Simulation summary

* Al2CrTa3C2 [P3m1, trigonal]: r2SCAN meta-GGA ⟨V_Bader⟩(Ta) 15.0 Å³, ⟨V_Bader⟩(Cr) 10.9 Å³, ⟨V_Bader⟩(Al) 16.7 Å³, ⟨V_Bader⟩(C) 10.7 Å³
* K8HI4Br3 [R-3m]: r2SCAN+rVV10 ⟨V_Bader⟩(K) 23.1 Å³, ⟨V_Bader⟩(H) 31.6 Å³, ⟨V_Bader⟩(I) 60.1 Å³, ⟨V_Bader⟩(Br) 48.6 Å³
* C13H22O [P-1, triclinic]: r2SCAN+rVV10 ⟨V_Bader⟩(C) 8.8 Å³, ⟨V_Bader⟩(H) 7.1 Å³, ⟨V_Bader⟩(O) 18.9 Å³
* GaRuFeNb [F-43m, cubic]: r2SCAN meta-GGA ⟨V_Bader⟩(Nb) 12.7 Å³, ⟨V_Bader⟩(Fe) 12.7 Å³, ⟨V_Bader⟩(Ru) 17.4 Å³, ⟨V_Bader⟩(Ga) 12.4 Å³
* Ba5I2O12 [Pnma, orthorhombic]: r2SCAN meta-GGA ⟨V_Bader⟩(Ba) 23.5 Å³, ⟨V_Bader⟩(I) 8.3 Å³, ⟨V_Bader⟩(O) 14.7 Å³
* MoV2Se2S4 [P3m1, trigonal]: r2SCAN+rVV10 ⟨V_Bader⟩(V) 9.0 Å³, ⟨V_Bader⟩(Mo) 13.4 Å³, ⟨V_Bader⟩(Se) 24.3 Å³, ⟨V_Bader⟩(S) 23.3 Å³
* AlBa [R-3m, rhombohedral]: r2SCAN+rVV10 ⟨V_Bader⟩(Ba) 51.8 Å³, ⟨V_Bader⟩(Al) 31.9 Å³
* Li2K3IO6 [C2/m, monoclinic]: r2SCAN meta-GGA ⟨V_Bader⟩(K) 19.5 Å³, ⟨V_Bader⟩(Li) 3.6 Å³, ⟨V_Bader⟩(I) 8.6 Å³, ⟨V_Bader⟩(O) 17.4 Å³
* Nb3P2 [Pnma]: r2SCAN meta-GGA ⟨V_Bader⟩(Nb) 14.5 Å³, ⟨V_Bader⟩(P) 18.1 Å³
* Sn2Au2Ni3 [R-3m, rhombohedral]: r2SCAN meta-GGA ⟨V_Bader⟩(Ni) 12.1 Å³, ⟨V_Bader⟩(Au) 20.0 Å³, ⟨V_Bader⟩(Sn) 16.8 Å³
* MnI2·2H2O [C2/m, monoclinic]: r2SCAN+U+rVV10 ⟨V_Bader⟩(Mn) 12.2 Å³, ⟨V_Bader⟩(O) 19.2 Å³, ⟨V_Bader⟩(H) 2.5 Å³, ⟨V_Bader⟩(I) 48.0 Å³
* SnInBr2Cl [Imm2, orthorhombic]: r2SCAN+rVV10 ⟨V_Bader⟩(In) 23.2 Å³, ⟨V_Bader⟩(Sn) 25.2 Å³, ⟨V_Bader⟩(Br) 34.7 Å³, ⟨V_Bader⟩(Cl) 27.8 Å³
* WNa2S4 [I-42m, tetragonal]: r2SCAN+rVV10 ⟨V_Bader⟩(Na) 10.2 Å³, ⟨V_Bader⟩(W) 14.5 Å³, ⟨V_Bader⟩(S) 34.8 Å³
* Ag2CuPt [P4mm, tetragonal]: r2SCAN meta-GGA ⟨V_Bader⟩(Pt) 17.7 Å³, ⟨V_Bader⟩(Cu) 11.1 Å³, ⟨V_Bader⟩(Ag) 16.2 Å³
* Sn5Au6Ce3 [Pmmn, orthorhombic]: r2SCAN meta-GGA ⟨V_Bader⟩(Ce) 22.0 Å³, ⟨V_Bader⟩(Au) 24.7 Å³, ⟨V_Bader⟩(Sn) 22.5 Å³
* RuAgRbCl6 [C2, monoclinic]: r2SCAN+rVV10 ⟨V_Bader⟩(Rb) 28.0 Å³, ⟨V_Bader⟩(Ag) 20.6 Å³, ⟨V_Bader⟩(Ru) 12.5 Å³, ⟨V_Bader⟩(Cl) 28.4 Å³
* La2Ni4PdSb3 [P-4m2]: r2SCAN meta-GGA ⟨V_Bader⟩(La) 21.6 Å³, ⟨V_Bader⟩(Ni) 15.0 Å³, ⟨V_Bader⟩(Pd) 19.7 Å³, ⟨V_Bader⟩(Sb) 23.8 Å³
* C10H14 [P2_1/c, monoclinic]: r2SCAN+rVV10 ⟨V_Bader⟩(C) 10.4 Å³, ⟨V_Bader⟩(H) 6.9 Å³
* LaCa3Sr2Te6 [C2/m, monoclinic]: r2SCAN+rVV10 ⟨V_Bader⟩(Sr) 20.1 Å³, ⟨V_Bader⟩(Ca) 14.9 Å³, ⟨V_Bader⟩(La) 24.9 Å³, ⟨V_Bader⟩(Te) 49.1 Å³
* IrNi3Ca2Si4 [P-4m2, tetragonal]: r2SCAN meta-GGA ⟨V_Bader⟩(Ca) 12.2 Å³, ⟨V_Bader⟩(Ni) 15.1 Å³, ⟨V_Bader⟩(Ir) 23.8 Å³, ⟨V_Bader⟩(Si) 14.7 Å³
* ScZrCr4 [I-4m2]: r2SCAN meta-GGA ⟨V_Bader⟩(Sc) 12.0 Å³, ⟨V_Bader⟩(Zr) 17.8 Å³, ⟨V_Bader⟩(Cr) 18.3 Å³
* Te7O6F30 [P-1]: r2SCAN+rVV10 ⟨V_Bader⟩(Te) 7.7 Å³, ⟨V_Bader⟩(O) 13.2 Å³, ⟨V_Bader⟩(F) 14.3 Å³
* C14H15NO4 [C2/c, monoclinic]: r2SCAN+rVV10 ⟨V_Bader⟩(C) 10.1 Å³, ⟨V_Bader⟩(H) 5.0 Å³, ⟨V_Bader⟩(O) 17.1 Å³, ⟨V_Bader⟩(N) 16.1 Å³
* C10H11BrO2 [P2_1, monoclinic]: r2SCAN+rVV10 ⟨V_Bader⟩(C) 8.9 Å³, ⟨V_Bader⟩(H) 6.4 Å³, ⟨V_Bader⟩(O) 15.4 Å³, ⟨V_Bader⟩(Br) 34.6 Å³
* Ir3RhY2Si4 [P-4m2, tetragonal]: r2SCAN meta-GGA ⟨V_Bader⟩(Y) 14.4 Å³, ⟨V_Bader⟩(Rh) 18.5 Å³, ⟨V_Bader⟩(Ir) 21.9 Å³, ⟨V_Bader⟩(Si) 12.6 Å³
* RbP2Po [P2_1/m, monoclinic]: r2SCAN+rVV10 ⟨V_Bader⟩(Rb) 28.2 Å³, ⟨V_Bader⟩(P) 23.0 Å³, ⟨V_Bader⟩(Po) 50.1 Å³
* NiMgGe3 [Cmmm, orthorhombic]: r2SCAN meta-GGA ⟨V_Bader⟩(Mg) 6.8 Å³, ⟨V_Bader⟩(Ni) 15.9 Å³, ⟨V_Bader⟩(Ge) 21.2 Å³
* TiAl2I4Br4 [C2/m, monoclinic]: r2SCAN+U+rVV10 ⟨V_Bader⟩(Al) 6.0 Å³, ⟨V_Bader⟩(Ti) 13.6 Å³, ⟨V_Bader⟩(I) 48.7 Å³, ⟨V_Bader⟩(Br) 40.5 Å³
* AlGaSc [P-6m2, hexagonal]: r2SCAN meta-GGA ⟨V_Bader⟩(Sc) 12.1 Å³, ⟨V_Bader⟩(Ga) 26.7 Å³, ⟨V_Bader⟩(Al) 14.4 Å³
* Pt4Nd3 [R-3, rhombohedral]: r2SCAN meta-GGA ⟨V_Bader⟩(Nd) 18.2 Å³, ⟨V_Bader⟩(Pt) 25.4 Å³
* Pd4MgSc2Y [R-3m, rhombohedral]: r2SCAN meta-GGA ⟨V_Bader⟩(Y) 14.4 Å³, ⟨V_Bader⟩(Sc) 11.2 Å³, ⟨V_Bader⟩(Mg) 5.9 Å³, ⟨V_Bader⟩(Pd) 26.0 Å³
* In2Au2PdNiZr2 [P-4m2, tetragonal]: r2SCAN meta-GGA ⟨V_Bader⟩(Zr) 13.9 Å³, ⟨V_Bader⟩(Ni) 16.5 Å³, ⟨V_Bader⟩(Pd) 20.0 Å³, ⟨V_Bader⟩(Au) 22.5 Å³, ⟨V_Bader⟩(In) 17.5 Å³